DFT results

* inverse perovskite InSc3N, uniaxial [110] strain of -2.4%: r2SCAN meta-GGA min. optical phonon freq. at Γ (imag. as negative) 151.6 1/cm
* B20 ruthenium monosilicide, uniaxial [001] strain of -1.5%: DFT (PBEsol) min. optical phonon freq. at Γ (imag. as negative) 163.6 1/cm
* CoPt2Al4 in R-3m, +1.2% biaxial strain in the (0001) plane: r2SCAN meta-GGA min. optical phonon freq. at Γ (imag. as negative) 80.51 1/cm
* rock-salt SrO in Fm-3m, -1.6% biaxial strain in the (001) plane: DFT-LDA min. optical phonon freq. at Γ (imag. as negative) 184.4 1/cm, ε∞ (isotropic average) 3.888, static refractive index n(0) averaged over directions 1.972, birefringence Δn (ne − no) -0.006; vs expt.: unstrained SrO (rock-salt, Fm-3m): refractive index = 1.87 (at 589 nm); unstrained SrO (rocksalt, Fm-3m): electronic permittivity = 3.46
* In2Se2BrI in Cm, lattice parameters set to In2Te2BrI values: HSE06+D3 min. optical phonon freq. at Γ (imag. as negative) 27.48 1/cm
* MoWO6 in R3m: PET-MAD-S 1.6 (machine-learned potential) min. optical phonon freq. at Γ (imag. as negative) -59.16 1/cm
* Mo3TiS6Te2 in P3m1, lattice parameters set to ZrMo3S6Te2 values: rVV10 min. optical phonon freq. at Γ (imag. as negative) 12.39 1/cm
* TiCs2F4Cl2 in C2/m, at 1 gigapascals: r2SCAN meta-GGA min. optical phonon freq. at Γ (imag. as negative) 36.44 1/cm
* GaTa2B in R3m, lattice parameters set to Ta2GaC values: DFT (PBEsol) min. optical phonon freq. at Γ (imag. as negative) 119.3 1/cm
* AuIn2AsTe2 in I-4m2: PET-OMAD-S (machine-learned potential) min. optical phonon freq. at Γ (imag. as negative) 24.88 1/cm
* half-Heusler SnRhNb: r2SCAN meta-GGA min. optical phonon freq. at Γ (imag. as negative) 187.3 1/cm, κl,avg (300 K) 18.45 W m⁻¹ K⁻¹, average lattice thermal conductivity of the isotopically pure crystal at 300 K 18.99 W m⁻¹ K⁻¹
* CdTlFBr2 in P21/m, +1% biaxial strain in (001), no Poisson relaxation: rVV10 min. optical phonon freq. at Γ (imag. as negative) 33.63 1/cm
* CdMgGe2P3As in P1, uniaxial [010] strain of +1.5%: r2SCAN meta-GGA min. optical phonon freq. at Γ (imag. as negative) 74.38 1/cm, ε∞ (isotropic average) 10.03, static refractive index n(0) averaged over directions 3.167
* Al2SeS in Pmn21: DFT (PBEsol) min. optical phonon freq. at Γ (imag. as negative) 58.59 1/cm, ε∞ (isotropic average) 6.550, κl,avg (300 K) 8.171 W m⁻¹ K⁻¹, average lattice thermal conductivity of the isotopically pure crystal at 300 K 8.370 W m⁻¹ K⁻¹, static refractive index n(0) averaged over directions 2.559
* Cu2CdIn2Se5 in Cm: DFT (PBEsol) min. optical phonon freq. at Γ (imag. as negative) 35.80 1/cm
* Hg3SSe2 in P3m1: GAM min. optical phonon freq. at Γ (imag. as negative) 16.72 1/cm
* Rb2MgCdF6 in Fm-3m: SevenNet-l3i5 (machine-learned potential) min. optical phonon freq. at Γ (imag. as negative) 69.85 1/cm
* ZnLiNO4 in I-4: HSE06 hybrid DFT min. optical phonon freq. at Γ (imag. as negative) 149.1 1/cm
* Ca4GeTe5 in I4/mmm: PET-OMAD-S (machine-learned potential) min. optical phonon freq. at Γ (imag. as negative) -97.12 1/cm
* WCrV in I4mm: r2SCAN meta-GGA min. optical phonon freq. at Γ (imag. as negative) 213.8 1/cm
* GeBi2Se4 in R-3m, at 1.5 GPa: r2SCAN+rVV10 min. optical phonon freq. at Γ (imag. as negative) 34.69 1/cm
* Sn2Pb2SeTe3 in R3m, ε_biax = -0.5% in the (0001) plane: DFT (PBEsol) min. optical phonon freq. at Γ (imag. as negative) 39.92 1/cm
* GaAlIn2B2Sb6 in P1: r2SCAN meta-GGA min. optical phonon freq. at Γ (imag. as negative) 46.28 1/cm
* Cu2CaSe2 in P-3m1: SevenNet-0 (machine-learned potential) min. optical phonon freq. at Γ (imag. as negative) 44.05 1/cm